Within DFT (LDA), trigonal LiBSe2 (P3m1, trigonal) (+3% equibiaxial strain in (0001)) is found to have an a of 3.610 Å, a lattice parameter c of 6.382 Å, a ρ of 4.049 g/cc, a mean NN distance of 2.099 Å, a shortest center-to-vertex distance in the Se coordination polyhedron of 1.897 Å and a distance from Se to its farthest first-shell neighbor of 2.263 Å.